Simulation summary

Task: estimate the DFT-r2SCAN result for the point defect V_Pd (q = 0) (site 4 of 5) in MnPd₁₄Ga (P4/mmm) (simulation box of 32 atoms).
Answer: density of states within about 0.4 eV of the Fermi level 1.038 states/eV per atom, spin polarisation near the Fermi level -7.70 % and largest spin moment on one atom 4.278 μB

Task: estimate the DFT-PBEsol result for the point defect Hf_Sc (site 3 of 3) in Sc₅Pt₄Sn (P4/mmm) (site fraction 1/20).
Answer: density of states within about 0.4 eV of the Fermi level 0.689 states/eV per atom

Q: What does HSE12 give for the point defect V_N (q = 0) (next to 1 Al and 3 Nb) in Nb₃AlC₂N₂ (P3m1) (simulation box of 32 atoms)?
A: The density of states within about 0.4 eV of the Fermi level is 0.257 states/eV per atom.

Task: estimate the MS1 result for the point defect As_Cr in cubic Laves phase NbCr₂ (site fraction 1/16).
Answer: density of states within about 0.4 eV of the Fermi level 0.888 states/eV per atom

Q: What does DFT-HSE06 give for the point defect Sn_Ru (site 2 of 2) in 6H-barium ruthenate (site fraction 1/6) (remark: doubtful: a missing or small moment may come from starting with too little spin, or none)?
A: The density of states within about 0.4 eV of the Fermi level is 0.372 states/eV per atom.

Q: What does DFT-r2SCAN give for the point defect V_Al (q = 0) in gamma-titanium aluminide (simulation box of 32 atoms)?
A: The density of states within about 0.4 eV of the Fermi level is 0.834 states/eV per atom.

Q: What does DFT-PBEsol give for the point defect As_Sn (next to 6 Nb and 6 Sn) in Nb₃TiC₂Sn₂ (P3m1) (site fraction 1/8)?
A: The density of states within about 0.4 eV of the Fermi level is 0.506 states/eV per atom.

Q: What does DFT-PBEsol give for the point defect Nb_Ir in ZnIrF₆ (R3̄) (site fraction 1/4)?
A: The density of states within about 0.4 eV of the Fermi level is 0.508 states/eV per atom, the spin polarisation near the Fermi level is -41.06 %, the net spin moment of the cell is 2 μB and the largest spin moment on one atom is 0.379 μB.

Q: What does v2-sregTM give for the point defect Au_Ga in V₂GaC MAX phase (site fraction 1/8)?
A: The density of states within about 0.4 eV of the Fermi level is 0.581 states/eV per atom.

Task: estimate the BEEF-vdW result for MnW₂B₄ (Immm).
Answer: density of states within about 0.4 eV of the Fermi level 0.456 states/eV per atom, spin polarisation near the Fermi level 1.95 % and largest spin moment on one atom 1.930 μB

Q: What does DFT-r2SCAN give for MnRh₂In (P4/mmm) (-1% biaxial strain in the (001) plane)?
A: The density of states within about 0.4 eV of the Fermi level is 0.528 states/eV per atom, the spin polarisation near the Fermi level is 54.73 % and the largest spin moment on one atom is 3.988 μB.

Q: What does AM05 give for the point defect Pt_Cu (q = 0) (next to 9 Cu and 4 Pt) in PtAgCu₃ (I4mm) (simulation box of 25 atoms)?
A: The density of states within about 0.4 eV of the Fermi level is 0.451 states/eV per atom.

Q: What does DFT-PBEsol give for the point defect W_Ni in B2 nickel monoaluminide (site fraction 1/16)?
A: The density of states within about 0.4 eV of the Fermi level is 0.485 states/eV per atom.

Task: estimate the DFT (LDA) result for TaWCr₄ (F4̄3m).
Answer: density of states within about 0.4 eV of the Fermi level 1.279 states/eV per atom

Task: estimate the DFT-HSE06 result for WVO4 (Pbcn) (remark: not the ground state).
Answer: density of states within about 0.4 eV of the Fermi level 0.133 states/eV per atom, spin polarisation near the Fermi level 98.78 % and largest spin moment on one atom 1.784 μB

Q: What does r2SCAN+SOC give for a neutral C interstitial in LaRh6Se8 (R-3) (30-atom cell)?
A: The density of states within about 0.4 eV of the Fermi level is 0.392 states/eV per atom.

Q: What does r2SCAN+SOC give for the point defect Pd_Pt (6-fold site) in SrPt₄B (P6/mmm) (site fraction 1/24)?
A: The density of states within about 0.4 eV of the Fermi level is 0.478 states/eV per atom.

Q: What does DFT-r2SCAN give for a vanadium substitutional on Mn (site 1 of 2) in Mn₃FeCo₂Ni₁₀ (Fmmm) (site fraction 1/6) (remark: doubtful)?
A: The density of states within about 0.4 eV of the Fermi level is 0.599 states/eV per atom, the spin polarisation near the Fermi level is -29.61 %, the net spin moment of the cell is 40.58 μB and the largest spin moment on one atom is 3.600 μB.

Task: estimate the vdW-DF2 result for YScGe4 (P2/c).
Answer: density of states within about 0.4 eV of the Fermi level 0.412 states/eV per atom

Task: estimate the DFT-r2SCAN result for the point defect Al_Ga (next to 4 Au and 8 Rh) in MnRh₄AuGa₂ (P4/mmm) (site fraction 1/8).
Answer: density of states within about 0.4 eV of the Fermi level 0.761 states/eV per atom, spin polarisation near the Fermi level 26.53 %, net spin moment of the cell 13.18 μB and largest spin moment on one atom 3.478 μB

Q: What does DFT-HSE06 give for CsCl-type RhIn?
A: The density of states within about 0.4 eV of the Fermi level is 0.401 states/eV per atom.

Task: estimate the DFT-PBEsol result for HfNbAg₂Ge₄ (Imma).
Answer: density of states within about 0.4 eV of the Fermi level 0.255 states/eV per atom and energy of mixing from HfAgGe2 and NbAgGe2 in the P4/nmm structure -5.355 meV/atom

Q: What does HSEsol give for the point defect Sr_Ba (q = 0) in Ba₃SrAu₄ (Im3̄m) (simulation box of 32 atoms)?
A: The density of states within about 0.4 eV of the Fermi level is 0.658 states/eV per atom.

Task: estimate the r2SCAN+rVV10 result for the point defect Fe_Co in NbCoAl₅ (P4/mmm) (site fraction 1/4).
Answer: density of states within about 0.4 eV of the Fermi level 0.444 states/eV per atom

Q: What does DFT-r2SCAN give for a neutral Ta-on-Mo antisite (next to 8 Mo) in Ta3Mo5 (Im-3m) (32-atom cell)?
A: The density of states within about 0.4 eV of the Fermi level is 0.579 states/eV per atom.

Task: estimate the DFT-HSE06 result for RhCo (P3m1).
Answer: density of states within about 0.4 eV of the Fermi level 0.465 states/eV per atom, spin polarisation near the Fermi level -33.96 % and largest spin moment on one atom 2.424 μB

Q: What does HISS give for a vanadium substitutional on W in orthorhombic ditungsten carbide (site fraction 1/16)?
A: The density of states within about 0.4 eV of the Fermi level is 0.369 states/eV per atom.

Task: estimate the DFT-r2SCAN result for the point defect V_Pd (q = 0) (site 3 of 5) in Sc₃Pd₁₂Sn (P4/mmm) (simulation box of 32 atoms).
Answer: density of states within about 0.4 eV of the Fermi level 0.519 states/eV per atom

Task: estimate the DFT-HSE06 result for the point defect Hf_Nb in L12 NbRu₃ (site fraction 1/8).
Answer: density of states within about 0.4 eV of the Fermi level 0.857 states/eV per atom

Q: What does DFT-r2SCAN give for the point defect Pt_Co (site 1 of 2) in Fe₅Co₃B₈ (Cm) (site fraction 1/6) (remark: doubtful)?
A: The density of states within about 0.4 eV of the Fermi level is 0.536 states/eV per atom, the spin polarisation near the Fermi level is -28.90 %, the net spin moment of the cell is 16.39 μB and the largest spin moment on one atom is 2.238 μB.

Q: What does r2SCAN-L give for the point defect V_Nb (q = 0) in Hf₄NbN₄ (I4/m) (simulation box of 36 atoms)?
A: The density of states within about 0.4 eV of the Fermi level is 0.302 states/eV per atom.

Task: estimate the DFT-HSE06 result for the point defect Au_Ga (q = 0) (4-fold site) in SrPdAuGa₂ (Cmme) (simulation box of 30 atoms).
Answer: density of states within about 0.4 eV of the Fermi level 0.402 states/eV per atom